DFT-HSE06 gives interstitial Ar in C (Fd-3m) (neutral) (remark: from a small supercell, whose images affect the defect strongly) a nearest-neighbor Ar–C distance of 1.45 angstrom, an Ar–C stretching force constant for the nearest C atom of 53.3 eV/Å², a d(Ar–C) for the 2nd–3rd nearest C atoms of 1.66 angstrom and an Ar–C stretching force constant for the 2nd to 3rd nearest C atoms of 18.4 eV/Å².